| crystal | space group | system | lab value | functional | remark | result |
|---|---|---|---|---|---|---|
| TiV2C | Cmcm | (021) surface | - | DFT-r2SCAN | - | adsorption energy of H by r2SCAN -1.39 eV |
| Ni4Sn3 | Pm | neutral Ni vacancy | - | DFT-r2SCAN | - | change of the net moment by a vacancy 0.00 μB |
| CoTaO4 | I41md | - | - | DFT-r2SCAN | - | density 8.22 g/cm³; energy above competing phases 65 meV/atom; cohesive energy 6.30 eV/atom |
| CdSc2S4 thiospinel | - | - | optical gap = 2.3 eV (spinel, optical absorption) | DFT-HSE06 | - | calculated band gap 1.96 eV |
| Sr21Gd2O24 | P2/m | (010) surface | - | DFT-r2SCAN | - | surface energy 0.67 J/m² |
| NbGeAs | Pnma | H_i center | - | DFT-r2SCAN | - | change of the cell's net moment with one H atom added 0.00 μB |
| PbNbF7 | Pa-3 | - | - | DFT-r2SCAN | with most of the surface rearranged | mean surface energy of the equilibrium shape 0.29 J/m²; flatness of the equilibrium shape 1; elongation of the equilibrium shape 1; sphericity of the equilibrium shape 0.94; formation energy of a 5 nm particle -3.130 eV per atom |
| In7Ga16SbN24 | Pm | (13-1) facet | - | DFT-r2SCAN | - | surface energy 1.47 J/m² |
| K2PaTaO6 | Fm-3m | - | - | DFT-r2SCAN | - | volume 14.6 Å³ per atom |
| BeV2O6 | C2 | - | - | r2SCAN+U | - | formation energy -2.46 eV per atom |
| CsIrPtSi2 | I-4m2 | - | - | DFT-r2SCAN | - | shear modulus 32 GPa; Young's modulus 80 GPa |
| CaMgHf2O6 | R-3 | (0001) facet | - | the study of adsorption in HSE06+D4 (starting from r2SCAN's structures) | - | adsorption energy of F by HSE06+D4 2.06 eV |
| Ba2MoO5 | Pna21 | - | - | r2SCAN+U | - | shear modulus 38 GPa; Young's modulus 97 GPa |
| Cs3LiCu2MgTe4 | C2/m | - | - | r2SCAN+rVV10 | - | calculated band gap 1.16 eV |
| Be3TeSe2 | Imm2 | - | - | r2SCAN+rVV10 | - | calculated band gap 2.36 eV |
| sodium cuprate(III) | C2/m | - | - | DFT-r2SCAN | - | density 4.32 g/cm³; cohesive energy 3.82 eV/atom |
| Na23Sb7S31 | C2 | - | - | DFT-r2SCAN | - | volume 24.2 Å³ per atom |
| BiSb2Te3 | P-3m1 | - | - | r2SCAN+rVV10 | - | bulk modulus 33 GPa |
| Ca5Ir3O12 | P-62m | - | - | DFT-r2SCAN | - | elongation of the equilibrium shape 1.39; flatness of the equilibrium shape 1; share of the equilibrium shape on its main form of face 61 %; mean surface energy of the equilibrium shape 1.11 J/m²; formation energy of a 5 nm particle -2.048 eV per atom; sphericity of the equilibrium shape 0.91 |
| Gd3NTe3 | Pnma | (100) facet | - | r2SCAN+rVV10 | - | ionization energy 4.99 eV |
| Ir2Sn3 | P63/mmc | - | - | DFT-r2SCAN | - | bulk modulus 147 GPa |
| TiCoB3 | Cmcm | - | - | DFT-r2SCAN | - | shear modulus 228 GPa; Young's modulus 538 GPa |
| Tl2MgSiO4 | Pc | - | - | DFT-r2SCAN | - | volume 15.4 Å³ per atom |
| Cu2C3Se2 | P-3m1 | - | - | DFT-r2SCAN | - | density 4.46 g/cm³; energy above competing phases 74 meV/atom; cohesive energy 5.14 eV/atom; states at Fermi level 0.35 per eV per atom |
| CoThO3 | Pnma | - | - | r2SCAN+U | - | magnetic moment 0.00 μB per atom |
| WMoS4 | Pmma | - | - | r2SCAN+rVV10 | - | volume 18.1 Å³ per atom |
| Sr2MgF6 | I4/mmm | - | - | r2SCAN+rVV10 | - | formation energy -4.09 eV per atom |
| Co3Ni2Pt | C2 | (001) surface | - | DFT-r2SCAN | - | surface energy 1.70 J/m² |
| Mn3SnBi | Pnma | - | - | r2SCAN+rVV10 | - | volume 19.6 Å³ per atom |
| Zn4As2Se | I-42d | - | - | r2SCAN+rVV10 | - | density 4.71 g/cm³; energy above competing phases 120 meV/atom; cohesive energy 2.47 eV/atom |
| Na3LuY2(P2S6)3 | P21 | - | - | r2SCAN+rVV10 | - | magnetic moment 0.00 μB per atom |
| RuIr2Zn9 | P63/mmc | (0001) facet, slab: large | - | the study of adsorption in HSE06+D4 (starting from r2SCAN's structures) | - | adsorption energy of C by HSE06+D4 3.60 eV; adsorption energy of CH3 by HSE06+D4 0.55 eV; adsorption energy of C less that of CH3 by HSE06+D4 3.06 eV |